[r2SCAN+D3(BJ)-ATM] alpha-SrSiO3 in C2/c, S substituting for O (site 4 of 5), 1 in 18 (remark: doubtful: it includes the strain energy of another functional's geometry): substitution energy = 3.24 eV
[PET-OMat-S+D3(BJ) (machine-learned potential)] HfSnSSe3 in P2/m, no. 10, Ga_Sn defect (next to 2 S and 4 Se), 1-in-4 replacement: substitution energy = 0.37 eV
[HSE] SrZrO3 (strontium zirconium oxide) in Pnma, no. 62, Ta_Zr defect, 1-in-8 replacement (remark: doubtful: it includes the strain energy of another functional's geometry): substitution energy = 3.04 eV
[HSE] Ti3IrO (titanium iridium oxide) in I4/mcm, no. 140, Sb_Ir defect, 1-in-8 replacement: substitution energy = 1.81 eV
[PET-OMat-S+D3(BJ) (machine-learned potential)] MgCd2S3 in P3m1, Ga substituting for Cd (site 4 of 4), 1 in 12: substitution energy = 0.35 eV
[DFT-LDA] WMoSe2Te2 in P-3m1, Nb substituting for W, 1 in 6 (remark: doubtful: it includes the strain energy of another functional's geometry): substitution energy = -1.42 eV
[MS-PBEl] hexagonal Mg3BN3, Au_B defect, 1-in-6 replacement (remark: doubtful: it includes the strain energy of another functional's geometry): substitution energy = 5.05 eV
[HSE06+D3(BJ)] SiTe2 in C2/c, B substituting for Si, 1 in 12: substitution energy = 1.74 eV
[HSE] AlN (aluminum nitride) in Fm-3m, no. 225, Li_Al defect, 1-in-27 replacement (remark: doubtful: it includes the strain energy of another functional's geometry): substitution energy = 5.45 eV
[GGA-PBEsol] intermetallic TiAl in Pmma, no. 51, Mo_Ti defect (next to 6 Al and 6 Ti), 1-in-16 replacement: substitution energy = 0.05 eV
[r²SCAN] LaCrOSe2 in C2/m, no. 12, Pt_Cr defect (12-fold site), 1-in-6 replacement (remark: doubtful: it includes the strain energy of another functional's geometry): substitution energy = 3.01 eV
[HSE] Mg2Sc6CO in Fm-3m, no. 225, Cd_Mg defect, 1-in-6 replacement: substitution energy = -0.97 eV